Calculated properties

With r2SCAN, we obtain for intermetallic Sc4CuZnAl2 [#166] an electrons per atom (filled shells, Sc 3d) of 2.0, a band centre from the Fermi level (filled shells, Sc 3d) of -1.72 eV, an electrons per atom (filled shells, Cu 3d) of 9.7, a band centre from the Fermi level (filled shells, Cu 3d) of -3.13 eV, an electrons per atom (filled shells, Zn 3d) of 9.9 and a band centre from the Fermi level (filled shells, Zn 3d) of -7.33 eV. Calculations on intermetallic CaMg2Zn3 [#194] with r2SCAN yield an electrons per atom (filled shells, Zn 3d) of 10 and a band centre from the Fermi level (filled shells, Zn 3d) of -7.57 eV. Calculations on barium strontium antimonide (Ba2Sr3Sb3) [#193] with r2SCAN+rVV10 yield an electrons per atom (filled shells, Ba 5p) of 6.0, a band centre from the Fermi level (filled shells, Ba 5p) of -14.47 eV, an electrons per atom (filled shells, Sb 5s) of 1.8, a band centre from the Fermi level (filled shells, Sb 5s) of -9.03 eV, an electrons per atom (filled shells, Sb 5p) of 4.9 and a band centre from the Fermi level (filled shells, Sb 5p) of -2.22 eV. Calculations on intermetallic Pd6PtSn12 [#148] with r2SCAN yield an electrons per atom (filled shells, Sn 5p) of 2.4 and a band centre from the Fermi level (filled shells, Sn 5p) of -3.27 eV. With r2SCAN, we obtain for neptunium palladium silicide (NpPd2Si2) [#139] an electrons per atom (filled shells, Np 6d) of 2.4, a band centre from the Fermi level (filled shells, Np 6d) of -2.93 eV, an electrons per atom (filled shells, Np 5f) of 4.1, a band centre from the Fermi level (filled shells, Np 5f) of -0.81 eV, an electrons per atom (filled shells, Pd 4d) of 9.2 and a band centre from the Fermi level (filled shells, Pd 4d) of -3.79 eV. With r2SCAN, we obtain for intermetallic Ti3Fe2Sn3 [#189] an electrons per atom (filled shells, Sn 5p) of 2.9 and a band centre from the Fermi level (filled shells, Sn 5p) of -3.54 eV. With r2SCAN, we obtain for europium iridium silver hydride (EuIrAgH6) [#216] an electrons per atom (filled shells, Eu 5d) of 1.6, a band centre from the valence band top (filled shells, Eu 5d) of -5.31 eV, an electrons per atom (filled shells, Eu 4f) of 6.9, a band centre from the valence band top (filled shells, Eu 4f) of -0.06 eV, an electrons per atom (filled shells, Ir 5d) of 8.0 and a band centre from the valence band top (filled shells, Ir 5d) of -4.76 eV. Calculations on intermetallic ZrRh2Pd [#123] with r2SCAN yield an electrons per atom (filled shells, Zr 4d) of 2.9, a band centre from the Fermi level (filled shells, Zr 4d) of -2.91 eV, an electrons per atom (filled shells, Rh 4d) of 8.3, a band centre from the Fermi level (filled shells, Rh 4d) of -2.47 eV, an electrons per atom (filled shells, Pd 4d) of 9.1 and a band centre from the Fermi level (filled shells, Pd 4d) of -3.51 eV. With r2SCAN, we obtain for CaCu4Zn8 [I4/mmm] an electrons per atom (filled shells, Cu 3d) of 9.8, a band centre from the Fermi level (filled shells, Cu 3d) of -3.40 eV, an electrons per atom (filled shells, Zn 3d) of 10 and a band centre from the Fermi level (filled shells, Zn 3d) of -7.61 eV. With r2SCAN+rVV10, we obtain for C23H15BrO [#4] an electrons per atom (filled shells, C 2p) of 2.8, a band centre from the valence band top (filled shells, C 2p) of -5.26 eV, an electrons per atom (filled shells, H 1s) of 0.7, a band centre from the valence band top (filled shells, H 1s) of -6.16 eV, an electrons per atom (filled shells, O 2p) of 4.1 and a band centre from the valence band top (filled shells, O 2p) of -4.95 eV. Calculations on intermetallic YScRuRh [#99] with r2SCAN yield an electrons per atom (filled shells, Y 4d) of 2.1, a band centre from the Fermi level (filled shells, Y 4d) of -2.10 eV, an electrons per atom (filled shells, Sc 3d) of 1.7, a band centre from the Fermi level (filled shells, Sc 3d) of -1.99 eV, an electrons per atom (filled shells, Ru 4d) of 7.5 and a band centre from the Fermi level (filled shells, Ru 4d) of -1.64 eV. Calculations on (NH4)2C4O4 [#14] with r2SCAN+rVV10 yield an electrons per atom (filled shells, N 2p) of 4.2 and a band centre from the valence band top (filled shells, N 2p) of -8.17 eV. Calculations on Cr2MnAl [P4mm] with r2SCAN yield an electrons per atom (filled shells, Cr 3d) of 5.1, a band centre from the Fermi level (filled shells, Cr 3d) of -2.68 eV, an electrons per atom (filled shells, Mn 3d) of 5.7, a band centre from the Fermi level (filled shells, Mn 3d) of -3.15 eV, an electrons per atom (filled shells, Al 3p) of 2.5 and a band centre from the Fermi level (filled shells, Al 3p) of -3.82 eV. Calculations on Ba2NiBr6 [P21/c] with r2SCAN+U+rVV10 yield an electrons per atom (filled shells, Ba 5p) of 6.0, a band centre from the valence band top (filled shells, Ba 5p) of -11.43 eV, an electrons per atom (filled shells, Ni 3d) of 8.3, a band centre from the valence band top (filled shells, Ni 3d) of -3.24 eV, an electrons per atom (filled shells, Br 4p) of 5.7 and a band centre from the valence band top (filled shells, Br 4p) of -1.48 eV. Calculations on lithium barium antimonide (Li3BaSb2) [#12] with r2SCAN+rVV10 yield an electrons per atom (filled shells, Ba 5p) of 6.0, a band centre from the valence band top (filled shells, Ba 5p) of -13.71 eV, an electrons per atom (filled shells, Sb 5s) of 1.7, a band centre from the valence band top (filled shells, Sb 5s) of -8.67 eV, an electrons per atom (filled shells, Sb 5p) of 4.6 and a band centre from the valence band top (filled shells, Sb 5p) of -1.83 eV. With r2SCAN, we obtain for Y5Pt2Sb [I4/mcm] an electrons per atom (filled shells, Y 4d) of 2.0, a band centre from the Fermi level (filled shells, Y 4d) of -2.10 eV, an electrons per atom (filled shells, Pt 5d) of 8.9, a band centre from the Fermi level (filled shells, Pt 5d) of -3.66 eV, an electrons per atom (filled shells, Sb 5s) of 1.5 and a band centre from the Fermi level (filled shells, Sb 5s) of -9.86 eV.